DFT results

Task: estimate the PET-OMat-S (machine-learned potential) result for hexagonal ReWS₂Se₂ [P6̄m2, no. 187] (remark: doubtful: it includes the strain energy of another functional's geometry).
Answer: heat of formation -0.40 eV/atom

Q: What does LDA give for monoclinic ordered ZrSe₀.₅Te₁.₅ [Pm, no. 6] (remark: doubtful: it includes the strain energy of another functional's geometry)?
A: The heat of formation is -0.97 eV/atom.

Task: estimate the LDA result for hexagonal GaBN₂ [P6̄m2, no. 187].
Answer: heat of formation -0.12 eV/atom

Task: estimate the r²SCAN result for cubic B₄Sb₃P [P4̄3m, no. 215].
Answer: heat of formation 0.21 eV/atom